β-Si$_{3}$N$_{4}$, Ti substitutional on Si (TiSi), spin state with total moment 1 μB for defect charge -1 and 2 μB for defect charge -2 | HISS (remark: such barriers missed their lab check, and real ones can be far lower) | E$_{b}$,n (classical, CC diagram, q = -1 before capture): 0.00 eV | non-radiative electron-capture barrier by Marcus theory, starting from charge state -1: 0.00 eV
monoclinic HfO2 [P2_1/c], substitutional Tc on the Hf site, total magnetic moment 2 μB for q = -1 and 1 μB for q = -2 | DD-r2SCAN (remark: such barriers missed their lab check, and real ones can be far lower) | E$_{b}$,n (classical, CC diagram, q = -1 before capture): 0.04 eV | non-radiative electron-capture barrier by Marcus theory, starting from charge state -1: 0.03 eV